Calculated properties

Within DFT-r2SCAN, IrSi (Pnma) (MnP prototype, b < a < c setting, [100] tensile loading, other stresses relaxed to zero) is found to have an interatomic distance for the most elongated Ir–Ir neighbor pair under 0% tensile strain of 2.826 angstrom, an interatomic distance for the most elongated Ir–Ir neighbor pair under 1% tensile strain of 2.854 angstrom, an interatomic distance for the most elongated Ir–Ir neighbor pair under 2.5% tensile strain of 2.895 angstrom, an interatomic distance for the most elongated Ir–Ir neighbor pair under 3.8% tensile strain of 2.930 angstrom, an interatomic distance for the most elongated Ir–Ir neighbor pair under 4.4% tensile strain of 2.947 angstrom and an interatomic distance for the most elongated Ir–Ir neighbor pair under 5% tensile strain of 2.964 angstrom.